* the aqueous cleavage of the Sc-O bond of Sc(OH)2(H2O)-OSc(OH)2(H2O) (a cluster model of Sc2O3) by HF with H3O⁺, 3 further explicit waters, etchant at 1 mol/L, its parts already together, a path on which the metal first binds the new group: LC-ωPBE-D3(BJ)/SMD//B3LYP-D4 (remark: this method missed its lab check; the change with temperature is unreliable; the metal has fewer neighbors than in many solids, so may react far more easily than its film; the metal may hold too few waters; ωB97M-V's barriers on metals are below measured ones; forms with a further bridge, which can be much lower, were left out) log10 of the Eyring rate per bond in s⁻¹ (80 °C, 1 mol/L of preassociated etchant) 5.8
* H3PO4-assisted hydrolysis of the Ge–Ge bond in the germanium cluster model GeH(GeH3)(OH)-GeH3 in aqueous solution, 3 further explicit waters, etchant at 1 mol/L, direct path with no adduct: ωB97M-V/C-PCM//B3LYP-D4 (remark: this method missed its lab check; the change with temperature is unreliable; ωB97M-V's barriers for Ge and SiGe are far above those from measured etch rates) log10 of the Eyring rate per bond in s⁻¹ (80 °C, 1 mol/L of etchant) -13.4, log10 of the Eyring rate per bond in s⁻¹ (160 °C, 1 mol/L of etchant) -10.5
* the aqueous cleavage of the Si-N bond of Si(OH)2F-NHSiH3 (a cluster model of silicon nitride) by H3PO4 with H3O⁺, 3 further explicit waters, etchant at 1 mol/L, its parts already together, associative path: ωB97M-V/C-PCM//B3LYP-D4 (remark: this method missed its lab check; the change with temperature is unreliable; ωB97M-V's Si-N barriers are far below those from measured etch rates) log10 of the Eyring rate per bond in s⁻¹ (80 °C, 1 mol/L of preassociated etchant) 6.8, log10 of the Eyring rate per bond in s⁻¹ (160 °C, 1 mol/L of preassociated etchant) 6.0
* aqueous reaction Hf(OH)3-OSi(OH)3 + HF (Hf–O cleavage, Hf silicate cluster model), 3 further explicit waters, etchant at 1 mol/L, a path on which the metal first binds the new group: LC-ωPBE-D3(BJ)/SMD//B3LYP-D4 (remark: this method missed its lab check; the change with temperature is unreliable; the metal has fewer neighbors than in many solids, so may react far more easily than its film; the metal may hold too few waters; ωB97M-V's barriers on metals are below measured ones; forms with a further bridge, which can be much lower, were left out) log10 of the Eyring rate per bond in s⁻¹ (80 °C, 1 mol/L of etchant) 4.2